Calculated properties

With optB88-vdW, we obtain for Sn on the As site (SnAs) in Cu3K2RbAs2 (space group R-3m) (1 in 8) (remark: doubtful) a net spin moment of the cell of 0.002 μB and a largest spin moment on one atom of 0.000 μB. With HISS, we obtain for Ta5Mn4Fe (space group P4/mmm) a magnetic moment of 0.10 μB/atom. With PET-OMAD-S (machine-learned potential), we obtain for a MoWLa2C3(0 1 0) slab (space group Cm) (5.1 Å film) a surface energy of 1.72 J/m2. Calculations on Ta on the Sc site (TaSc) in Zn3IrSc4 (space group P4/mmm) (1 in 16) with HSE06 yield a density of states within about 0.4 eV of the Fermi level of 0.435 states/eV per atom. Calculations on N on the S site (NS) (site 2 of 3) in γ-Li3PS4 (1 in 16) with evGW@r2SCAN (remark: doubtful) yield a calculated widest gap near the Fermi level of 2.877 eV. Calculations on a Cu3Ir2(10-11) slab (space group R-3m) (9.2 Å film) with MACE-MPA-0 (machine-learned potential) yield a surface energy of 1.98 J/m2. Calculations on a neutral vacant Ti site (VTi) (site 6 of 6) in NiPtTi6Si8 (space group Pm) (32-atom cell, from the pure elements) with optB86b-vdW (remark: doubtful: it includes the strain energy of another functional's geometry) yield a formation energy of 1.98 eV. Calculations on a neutral Si vacancy (site 5 of 5) in TiCo2NiSi5 (space group P3m1) (36-atom cell) with PBEsol yield a density of states within about 0.4 eV of the Fermi level of 0.382 states/eV per atom.